Simulation summary

BaInP(100) (space group #129), thickness t = 11.3 Å | HSE06 (remark: doubtful: it includes the strain energy of another functional's geometry) | surface energy 0.59 J/m2
GeSiCSn(100) (space group #25), thickness t = 16.2 Å | HSE06 (remark: doubtful: it includes the strain energy of another functional's geometry) | surface energy 0.59 J/m2
Pt2Cu3(001) (space group #84), thickness t = 7.6 Å | MEAM (force field) | surface energy 1.81 J/m2
ZrTiGeSi3(100) (space group #5), thickness t = 8.7 Å | r2SCAN | surface energy 1.51 J/m2